When Na2O (Fm-3m) (-2% uniaxial strain along [001]) is calculated with LAK (remark: doubtful), the harmonic average of the effective mass of holes over crystal directions is 1.711 m_e.
When Ga₂S₃ (gallium(III) sulfide) (R3̄c, No. 167) is calculated with DFT (PBEsol) (remark: doubtful), the mean nearest-neighbor separation is 2.382 Å.